formula, space group, system, method, result
Ba3S2Se, #164, -, PBEsol, CBM effective mass 0.42 m_0
Lu3SeS2, #164, -, HSE06, calculated band gap 0.00 eV
LaB2C2, #127, -, LDA, density of states N(E) averaged over approximately EF ± 0.2 eV 0.201 states/eV per atom
PbMn4Nb, #216, -, PBEsol+DMFT, largest screened d-shell local moment in the paramagnetic phase 3.094 μB; largest unscreened (instantaneous) d-shell local moment 3.400 μB
Sc3LuN4, #187, -, PBEsol, lowest optical phonon frequency at Γ (imaginary shown as negative) 139.6 cm^-1
RhSrLiF6, #149, -, HISS, V/N 13.9 Å^3/atom
Sn3SSe5, R3, +2.4% shear strain between [1-100] and [11-20], rVV10, E_strained − E_unstrained 1.577 meV atom⁻¹; shear stress τ 0.795 GPa
Zn3BeTe4, #215, -0.75% biaxial strain parallel to (111), LDA, calculated lowest direct band-gap energy E_dir 1.562 eV
PdKRbBr4, #47, at a pressure of 1.5 GPa, vdW-DF2, lowest optical phonon frequency at Γ (imaginary shown as negative) 65.36 cm^-1
CuPtPTe2, #36, -, PET-OMAD-S (machine-learned potential), formation enthalpy -0.22 eV atom⁻¹
hcp Ga, -, -, PBEsol, elastic constant C44 -5.04 GPa
K3ClBr2, P-3m1, at 0.5 GPa, r2SCAN, lowest optical phonon frequency at Γ (imaginary shown as negative) 62.29 cm^-1; ⟨ε∞⟩ 2.416; static refractive index n(0) averaged over directions 1.554; birefringence (ne − no) -0.002